First-principles data

- (101)-oriented alpha-cristobalite SiO<sub>2</sub> with 4.9 Q3 Si-OH surface sites per nm², band of the Si-O stretch of OH bonded to Si (mixed with the bend of OH bonded to Si; motion of the slab's own bonds; the lower in wavenumber of 2 such; one mode per cell) at the reacting site after the step O-HfCl3* + H2O2 → O-HfCl2(OOH)* + HCl (earlier: HfCl4 binds at O-H and loses Cl as HCl), simulation cell of 1.6 nm²: HSE06-D3(BJ) (remark: the product may have lower forms) mean length of the bonds involved in the stretch 1.622 Å